Computed values

Within r2SCAN+rVV10, a-SiO$_2$–La$_2$O$_3$ (95.3 mol% SiO$_2$, 4.7 mol% La$_2$O$_3$) (remark: a learned potential made the glass; the cells have voids) is found to have a density of 2.67 g/cm3.